Simulation summary

DD-PBE0 on HSE06 geometries run on monoclinic zirconium dioxide (P21/c, #14), zirconium–oxygen divacancy, charge -1, spin 1/2, on the O site with 3 Zr at a mean 2.09 Å, about C1 symmetry, nucleus: Zr with 7 O at 2.06 to 2.26 Å, 2.22 Å from the atom with the most spin (remark: this charge is never the stable one; the isotropic part lacks core polarization) finished: axial ⁹¹Zr hyperfine coupling b (A∥ = a + 2b) = 0.26 MHz